RPBE on rescaled r2SCAN geometries run on tetragonal Mo1 Si2 (I4/mmm), decohesion at a (001) layer of ruthenium atoms substituting for molybdenum, C11b structure, 2.44 Ru per nm² or 1 per 4 primitive cells of the plane, charge-neutral cell, cleaved between atomic planes 1.33 Å apart, Si-terminated on both sides (remark: not checked against measurements) finished: change in unrelaxed cleavage energy per Ru atom with respect to the pristine crystal = -0.73 eV, ideal cleavage strength (rigid separation, estimated at the opening where the r2SCAN stress peaks) = 31.2 GPa, relative change in peak traction compared with the pure crystal, estimated at the r2SCAN peak opening = -3.2 %
PBEsol run on hexagonal Co (P6₃/mmc), A-B-A-B sequence of close-packed steps on the (0001)-oriented surface, (011̄6) vicinal, L_t = 6.4 Å, two inequivalent monolayer steps in alternation, unreconstructed, Co with coordination number 10 inside 2.92 Å finished: z − z_bulk (z along the outward normal of the vicinal surface) = 0.05 angstrom, average bond length change relative to bulk = -0.1 %, centroid of the occupied d-projected DOS with respect to E_F = -2.10 eV, magnetic moment on the atom = 1.67 Bohr magnetons
binary-encounter-Bethe (BEB) theory on G0W0 levels//ωB97X-D3(BJ) run on gaseous GeH(OH)3, name: trihydroxygermane (remark: not checked against measurements) finished: Maxwellian electron-impact ionization rate coefficient at T_e = 2 eV = 9.4e-17 m³/s, Maxwellian electron-impact ionization rate coefficient at T_e = 3 eV = 1.1e-15 m³/s, Maxwellian electron-impact ionization rate coefficient at T_e = 5 eV = 8.7e-15 m³/s, Maxwellian electron-impact ionization rate coefficient at T_e = 10 eV = 5.3e-14 m³/s
ωB97M(2) with measured sublimation enthalpies and rev-vdW-DF2's formation energy of the solid run on the reaction ScI3(g) + 5/2 SiH2Cl2(g) → ScSi(s) + 3/2 SiI2(g) + 5 HCl(g) (remark: the same calculation in ωB97M-V missed its lab check) finished: ΔH_298K for the reaction = 6.15 eV
r2SCAN with a full core hole run on amorphous oxide with a metal composition of In:Ga:Zn = 4:1:1, O atom (of a hydroxyl; neighbours Ga at 1.98 Å (which has 4 O), Zn at 2.05 Å (4 O), In at 2.23 Å (6 O); H at 1.023 Å; 1.02 Å from the defect) at interstitial H (charge +1; as a hydroxyl; nearest metals Zn at 2.4 Å, Ga at 2.5 Å, In at 2.6 Å, In at 2.8 Å and In at 2.9 Å), broadened by 1 eV, energy scale aligned to the experimental peak of ZnO (remark: not checked against measurements; a learned potential made the glass) finished: absolute height of the 1st of 3 peaks in the oxygen K-edge absorption spectrum = 0.91 Mb, O K-edge XANES peak height (absolute cross section, 2nd of 3 peaks) = 1.11 Mb, photoabsorption cross-section σ at the 3rd of 3 O K-edge peaks = 1.32 Mb
HSE06 run on baddeleyite-type HfO₂, Cuᵢ–Lu_Hf complex, charge -1, spin 1/2, about C1 symmetry, nucleus: Hf with 7 O at 2.07 to 2.28 Å and 1 Cu at 2.69 Å, 2.69 Å from the atom with the most spin (remark: hardly checked against measurements for such a metal; this charge is never the stable one; the orbital term is left out, and may be large; the isotropic part lacks core polarization) finished: hafnium-177 hyperfine interaction tensor eigenvalue closest to zero = 4.14 MHz, ¹⁷⁷Hf principal hyperfine coupling constant (middle by magnitude) = -5.17 MHz, ¹⁷⁷Hf principal hyperfine coupling constant (largest in magnitude) = -7.65 MHz
r2SCAN run on cubic B1 N1 (F4̄3m), interstitial H at the perfect screw dislocation, b = 1/2⟨110⟩, u = ⟨110⟩, minimum-energy core found, linear defect density of one per 10.2 Å (remark: this method missed its lab check in Si) finished: defect–dislocation interaction energy at defect charge q = +1, with attraction counted as positive = 2.88 eV, defect–dislocation interaction energy at defect charge q = 0, with attraction counted as positive = 3.78 eV, defect–dislocation interaction energy at defect charge q = -1, with attraction counted as positive = 4.39 eV
r2SCAN+rVV10 run on pristine Ru(0001) slab, band of the twist of CH2 bonded to C and three Ru (mixed with the wag of CH2 bonded to C and three Ru; one mode per cell) at the reacting site before the step Et* + H* → C2H6 (earlier: C2H6 dissociates at a bond to H), 1.0 nm² surface cell (remark: not checked against measurements) finished: per-cell infrared absorption intensity for light polarized normal to the surface = 0.5 km/mol
rev-vdW-DF2 run on Si/Ti-terminated (131) surface of C54-type TiSi₂ containing one Sc-on-Ti point defect 2.8 Å deep, a < b < c setting finished: height h of Sc above the top atoms of the bare surface = -2.77 angstrom, deviation of the scandium atom from the regular lattice position = 0.05 angstrom, distance between Sc and the closest Si atom = 2.60 angstrom, distance between Sc and the closest Ti atom = 3.11 angstrom, Bader effective charge of Sc = 1.24 e, greatest distance moved by a host atom = 0.12 angstrom
HSE06 ΔSCF on r2SCAN geometries run on As1 Ga1, Mg_Ga–Ga_As complex, charge +3, atom: Ga with 3 As at 2.40 to 2.49 Å and 1 Mg at 2.77 Å, 2.7 Å from the defect (remark: such values missed their lab check, which had only other elements; one k-point can split like atoms by about 0.3 eV; less sure, as charge may have moved towards the hole) finished: Ga 2p core-level shift relative to the perfect crystal = 0.68 eV
PBEsol run on tetragonal P42/nmc ZrO₂ with Ca and Mo substituting 6.25% and 6.25% of the cations, respectively, stress-free, Zr₂₈Ca₂Mo₂O₆₄ SQS supercell, one configuration (remark: the same calculation in r2SCAN+rVV10 missed its lab check; the tetragonal cell is distorted, and is tetragonal only on average) finished: average low-frequency dielectric constant at constant strain = 39.9, smallest principal component of the clamped static dielectric tensor = 25.1, middle eigenvalue of the static dielectric tensor at fixed strain = 44.8, ε_max^S (static, largest principal value) = 49.9
HSE06 run on α-quartz GeO₂ (P3₁21), F_O–Al_Ge complex, charge +1, spin 1/2, about C1 symmetry, nucleus: F with 1 Al at 1.77 Å and 1 Ge at 1.88 Å, part of the defect, 2.87 Å from the atom with the most spin (remark: HSE06, which gave the structure, may spread the hole too far) finished: site spin magnetisation (Voronoi-cell integration) = -0.001 electrons
r2SCAN+rVV10 run on H-covered Si(110) with one adatom bound to each topmost Si, etch step (*Si)(*SiH)2SiH + Br(g) → (*Si)(*SiH)2Si• + HBr(g) (Br• taking H), cell area 1.25 nm² (remark: its k-points omit Γ, so the gap may be too wide) finished: vacuum-aligned HOMO level of the starting slab = -5.31 eV, energy of the lowest unoccupied state of the initial slab, referenced to vacuum = -3.23 eV, vacuum-aligned highest occupied level of the product slab, free of gaseous products = -5.07 eV, E_LUMO of the reacted slab (E_vac = 0, any gas product removed) = -3.86 eV
r2SCAN run on amorphous oxide with a metal composition of In:Ga:Zn = 2:1:2, O atom (bonded to 2 Ga and 1 Zn; 3.82 Å from the defect) at interstitial H (charge +1; as a hydroxyl; nearest metals Zn at 2.5 Å, In at 2.7 Å, Zn at 2.7 Å, In at 2.8 Å and In at 3.5 Å) (remark: such values missed their lab check; a learned potential made the glass; includes a lasting rearrangement of the glass) finished: oxygen-17 quadrupolar coupling C_Q = 4.77 MHz, η_Q = 0.34
PBEsol ΔSCF on r2SCAN+rVV10 geometries run on bare Cu2O(111), surface Cu atom (bonded to O; 1.0 Å below the adsorbate-free surface's top heavy atom; one of 3 alike) beside reacted SiH2(NHtBu)2 (split into C8H21N2Si (on Cu and O) and OH (with O from the slab, with no bond to the surface)), coverage 0.81 per nm² (remark: its lab check passed, but had no case like this; another termination may be more stable; the surface is metastable, as it has a lower form; includes a rearrangement of the slab; other products may be lower; less sure for a transition metal in a compound) finished: Cu 2p3/2 chemical shift referenced to the substrate's own Cu 2p3/2 line = 0.11 eV
HSE06 run on 4H-SiC (P6₃mc), Sc_Si–F_C complex, 4H polytype, charge +1, spin 1/2, on the hexagonal site of C and the quasi-cubic site of Si, about Cs symmetry, nucleus: C with 4 Si at 1.87 to 1.89 Å, 4.57 Å from the atom with the most spin finished: isotropic HFCC for ¹³C = 14.6 MHz, dipolar part of the ¹³C hyperfine interaction, (A∥ − A_iso)/2 = 1.87 MHz, site spin magnetisation (Voronoi-cell integration) = 0.019 electrons, local s-channel spin population (PAW-sphere projection) = 0.002 electrons, p-projected spin magnetization within the atom's PAW sphere = 0.010 electrons